{"compound": "Zr2I4BrCl", "space_group": "Pm", "method": "DFT-LDA", "remark": "doubtful: it includes the strain energy of another functional's geometry", "energy of mixing from ZrI2Cl and ZrI2Br in the Amm2 structure [meV/atom]": -0.103}